formula	space group	system	method	remark	result
IrIn2BiO8(010)	#65	t_film = 3.5 Å	r2SCAN	not the ground state	E_surf 0.79 J/m^2
Ti2Ir2In	#127	neutral In_Ti, pure-element reservoirs, 30-atom supercell	HSE06	doubtful: it includes the strain energy of another functional's geometry	E_form 1.85 eV
TiVO3(010)	#11	t_film = 10.1 Å	PBEsol	doubtful: the cell isn't fully relaxed	E_surf 1.48 J/m^2
Pb3SSeTe	C2/m	-	HSE06	-	ΔE_f -0.53 eV/atom
MgZn5O6(100)	#12	t_film = 6.4 Å	HSE06+BSE	-	electron–hole binding energy of the lowest direct excitonic state 0.843 eV
Zr2Cu2Si2AsP	#99	neutral V_P, 32 atoms/cell	PBEsol	-	DOS near E_F (about ±0.4 eV) 0.227 states/eV per atom
B4P3As	P3m1	(11-20) surface, 8.1 Å film	HSE06	-	theoretical lowest direct bandgap 2.107 eV
MgBe2S3(010)	#9	t_film = 5.5 Å	WC	-	electron affinity 2.76 eV
HfZr3N2	#38	S_N (next to 1 Hf and 5 Zr), sublattice concentration 1/8	HSE06	-	ΔE_sub 1.14 eV
Ti5Co3Al2	#123	-	PET-OMat-S (machine-learned potential)	-	V/N 14.5 A^3/atom
TiZn6	#166	-	SevenNet-0 (machine-learned potential)	-	elastic constant C44 7.66 GPa; ν (Hill average) 0.395; longitudinal wave speed c_L in a polycrystal 3.597 km s⁻¹; polycrystalline transverse sound velocity 1.501 km s⁻¹; Debye temperature derived from elastic moduli 202.4 K
Hf2Ti5N7	#166	O_N (site 1 of 4), 14.3% O substitution	rev-vdW-DF2	-	DOS near E_F (about ±0.4 eV) 0.405 states/eV per atom
Fe7Co	Pmmm	Al substituting for Co, 1 in 4	PBEsol	-	DOS near E_F (about ±0.4 eV) 0.881 states/eV per atom; electron spin polarization in an energy window around E_F 19.70 %; total spin magnetic moment of the cell 66.97 μB; highest spin moment of any atom 2.397 μB
Hf4RhCu	#123	Au_Cu, sublattice concentration 1/4	r2SCAN	-	ΔE_sub -0.92 eV
TaCo3Al2	P4/mmm	-	PBEsol	-	V/N 12.0 A^3/atom
Ag2InGaSe2Te2	#5	Br_Se, sublattice concentration 1/8	PBEsol	-	ΔE_sub 0.47 eV
antiperovskite Ni3InN	-	Sc_In, sublattice concentration 1/8	rev-vdW-DF2	-	DOS near E_F (about ±0.4 eV) 0.484 states/eV per atom
Ag5F3Br2(100)	#12	t_film = 20.6 Å	r2SCAN	-	E_surf 0.42 J/m^2
In10AlGaP12	Cm	-	PET-OMat-S (machine-learned potential)	-	K_0 61 GPa
CaBi	-	(10-10) film, about 13 Å thick	r2SCAN	doubtful	E_vac − E_F 2.69 eV
CsKIn2Pb2	#99	Sr_K, sublattice concentration 1/4	r2SCAN	-	unit-cell parameter a 5.025 Å; cell parameter along the c axis 9.207 Å; mean distance between the dopant and its 8 nearest neighbours 3.482 Å; relative change in volume per atom 0.573 %
NiAg2Cu4(11-20)	#160	t_film = 4.0 Å	PBEsol+DMFT	-	theoretical band gap 0.00 eV
Fr2HCl	R-3m	Cs substituting for Fr, 1 in 14	r2SCAN	-	unit-cell parameter a 4.823 Å; cell parameter along the c axis 23.92 Å; mean distance between the dopant and its 6 nearest neighbours 3.390 Å; relative change in volume per atom -0.424 %
L12 Fe3Ni(111)	#221	t_film = 6.0 Å	PBEsol	-	net spin moment 2.12 μB per atom
AuCuSi(110)	#216	t_film = 8.1 Å	SevenNet-0 (machine-learned potential)	-	E_surf 0.62 J/m^2
WSTe	#51	two-dimensional (2D) nanosheet, 1-layer	r2SCAN+D3(BJ)	-	cleavage energy 0.45 J/m^2
Hf2CSb	P63/mmc	(11-20) surface, 5.1 Å film	r2SCAN+SOC	-	DOS near E_F (about ±0.2 eV) 0.451 states/eV per atom
W2RhCo	#139	Ru_Co, sublattice concentration 1/8	r2SCAN	-	DOS near E_F (about ±0.4 eV) 0.562 states/eV per atom
Zr3SnTe8	#186	neutral V_Zr, pure-element reservoirs, 24-atom supercell	r2SCAN	-	E_form 3.82 eV
Cs2PtCl2Br2	#25	-	HSE06	-	theoretical largest eigenvalue gap in the neighborhood of the Fermi level 3.377 eV; theoretical HOMO-LUMO energy gap ΔE_HL 3.377 eV
RbK3Cl8	P1	-	PBEsol	-	ΔE_f -1.38 eV/atom
W4Mn3Cr5Ge2Si2	#42	-	r2SCAN+rVV10	-	V/N 13.1 A^3/atom